We ran ωB97M-V/SMD//B3LYP-D4 with 12 explicit outer waters on the addition of NH$_{3}$ to [Sn(H$_{2}$O)$_{5}$]²⁺ to form [Sn(NH$_{3}$)(H$_{2}$O)$_{5}$]²⁺ in aqueous solution (remark: this method missed its lab check; the method's mean absolute error on like measurements is 1.8 log units) and found that its log10 of the binding constant at 25 °C is 0.5 and its standard Gibbs energy of reaction at 25 °C is -2.8 kJ/mol. When the etch step (*Ge)(*GeH)(*Si)SiH + HF(g) → (*Ge)(*GeH)SiHF + *SiH (HF breaking the Si-Si back bond) on Si0.5Ge0.5(100)-(2×1), with one H on each dimer atom (at the Si that starts bonded to H at 1.49, Si at 2.36, Ge at 2.40 and Ge at 2.45 Å, whose 2.36 Å bond breaks, 1.22 nm² cell) is calculated with transition-state theory on RPBE//r²SCAN+rVV10 (remark: r2SCAN+rVV10 missed its lab check on barriers; one random arrangement of the alloy), the log10 of the rate of crossing the barrier in s⁻¹ (from the gas at 1 Torr, per free site, 25 °C) is -23.9, the log10 of the rate of crossing the barrier in s⁻¹ (from the gas at 1 Torr, per free site, 250 °C) is -12.2 and the log10 of the rate of crossing the barrier in s⁻¹ (from the gas at 1 Torr, per free site, 600 °C) is -5.9. When magnesium incorporated on the aluminum sublattice in khatyrkite (CuAl$_{2}$) is calculated with RPBE (remark: not checked against measurements), the relaxation volume is 4.4 Å³, the slope of the formation energy with tensile biaxial strain in the (001) plane is -45 meV/% and the slope of the formation energy with tensile strain under uniaxial stress along [100] is -15 meV/%. We ran TASK on γ-TiCu in P4/nmm (remark: not checked against measurements) and found that its product ρλ of resistivity and mean free path (constant mean free path, along a) is 9.97 ×10⁻¹⁶ Ω m², its product ρλ of resistivity and mean free path (constant mean free path, along c) is 17.8 ×10⁻¹⁶ Ω m² and its product ρλ of resistivity and mean free path (constant mean free path, averaged over directions) is 11.7 ×10⁻¹⁶ Ω m². We ran TASK on V_O + 2 H near the a-Al$_{2}$O$_{3}$/a-In$_{3}$GaZn$_{2}$O$_{8}$ interface (0.4 angstroms inside the Al$_{2}$O$_{3}$ (amorphous) from interface 1) (remark: one site in one model; shallow levels aren't counted; the passivant doesn't stay bonded at the defect) and found that its stable charge with the Fermi level at the VBM of amorphous In3GaZn2O8 is 4 e and its stable charge with the Fermi level at the CBM of amorphous In3GaZn2O8 is 2 e. We ran r²SCAN on Si-doped InGaZnO$_{4}$ (R3m, 25% of Ga sites substituted, 3.1×10²¹ cm⁻³) (Ga/Zn layer-ordered crystal, periodic neutral dopants, pristine r2SCAN cell, no SOC) (remark: the same calculation in HSE06 missed its lab check) and found that its optical effective mass of the electrons is 0.696 m_e and its unscreened plasma energy is 2.46 eV. When a freestanding (0001) thin film (t = 0.8 nm) of MoP in P$\bar{6}$m2, #187 (5 atomic layers thick, P-terminated top and bottom, current in the [11$\bar{2}$0] direction at 300 K) is calculated with RPBE on rescaled r²SCAN geometries (remark: not checked against measurements), the ballistic conductance per width is 8.21 G₀/nm, the ballistic conductance per cross-sectional area is 0.795 ×10¹⁵ S/m², the ratio to the bulk's ballistic conductance per area is 1.32 and the ratio to the bulk's conductivity (at the same constant relaxation time) is 0.586. We ran rev-vdW-DF2//r²SCAN+rVV10 on the reaction [C11H19O2]* + Ru(tmm)(CO)3 → [C11H19O2]Ru(tmm)(CO)2* + CO (Ru(tmm)(CO)3 = tricarbonyl(trimethylenemethane)ruthenium) at a full inhibitor layer of 2,2,6,6-tetramethyl-3,5-heptanedione (enol) (bound by Hthd + OH* → C11H19O2* + H2O; 1.4 per nm²), less one molecule per cell, on amorphous SiO2 with 4.1 OH per nm² (1.45 nm² cell) (remark: not checked against measurements; from a constrained structure, not a true saddle; one patch of a glass that a learned potential made; the slab has a lower form) and found that its transition-state energy (relative to the separated reactants) is 3.53 eV and its activation barrier (from the adsorbed state) is 4.23 eV. When MoCl5 adsorbed on a full inhibitor layer of 1-octanethiol (bound by OctSH + OH* → C8H17S* + H2O; 4.5 per nm²), less one molecule per cell, on a-Al$_{2}$O$_{3}$ slab with 7.2 surface OH per nm² (1.11 nm² surface unit cell) is calculated with transition-state theory on r²SCAN+rVV10 (remark: not checked against measurements; one patch of a glass that a learned potential made; the slab has a lower form; with estimated vibrations), the Arrhenius activation energy of molecular desorption (400 °C) is 1.29 eV, the log10 of the prefactor of molecular desorption in s⁻¹ (400 °C) is 19.4, the log10 of the rate constant of molecular desorption in s⁻¹ (250 °C) is 7.0, the log10 of the rate constant of molecular desorption in s⁻¹ (400 °C) is 9.7 and the log10 of the rate constant of molecular desorption in s⁻¹ (550 °C) is 11.5. When the reaction MoO2Br2 → MoO2Br* + Br* on native oxide of tungsten, modeled as amorphous WO$_{3}$ with 4.1 OH per nm² (1.46 nm² surface unit cell, gas-phase pressure of 10 Pa) is calculated with transition-state theory on HSE06-D3(BJ)//r²SCAN+rVV10 (remark: r2SCAN+rVV10 missed its lab check on sticking probabilities; a lower path may exist; a structure isn't fully relaxed; one patch of a glass that a learned potential made; the product can fall back, so it assumes a further step that takes 1 s; the saddle may be that of another motion; with estimated vibrations), the log10 of the net rate per site in s⁻¹, ignoring competing reactions (150 °C) is -5.7, the log10 of the net rate per site in s⁻¹, ignoring competing reactions (250 °C) is -7.4, the log10 of the net rate per site in s⁻¹, ignoring competing reactions (350 °C) is -8.5 and the log10 of the net rate per site in s⁻¹, ignoring competing reactions (450 °C) is -9.3. We ran PBEsol on the band of the N-H stretch of hydrogen-bonded NH2 bonded to Hf and Si (one mode per cell) at the reacting site after the step N-HfCl3* + NH3 → N-HfCl2(NH2)* + HCl (earlier: HfCl4 binds at N-H and loses Cl as HCl) on NH$_{2}$/NH-terminated β-Si$_{3}$N$_{4}$(0001) (6.0 NH$_{2}$ nm⁻², 6.0 NH nm⁻²) (1.5 nm² supercell) (remark: the product may have lower forms) and found that its mean length of the stretching bonds is 1.052 Å. We ran LDA on (Zn, Si) co-doped layered hexagonal AlN with 25% Zn and 25% Si on the cation sites, layers held flat (fully relaxed, single Al$_{24}$Zn$_{12}$Si$_{12}$N$_{48}$ SQS) (remark: not checked against measurements) and found that its lattice constant a is 3.252 Å and its lattice constant c is 4.225 Å.